DFT results

We ran DFT-r2SCAN on Mn$_2$FeAl [Fm-3m] (remark: not the ground state) and found that its density of states within about 0.4 eV of the Fermi level is 0.774 states/eV per atom, its spin polarisation near the Fermi level is -8.45 % and its largest spin moment on one atom is 3.178 μB.
We ran DFT-r2SCAN on FeIr$_4$ZnGa$_2$ [P4/mmm] and found that its density of states within about 0.4 eV of the Fermi level is 0.202 states/eV per atom, its spin polarisation near the Fermi level is 13.27 % and its largest spin moment on one atom is 3.441 μB.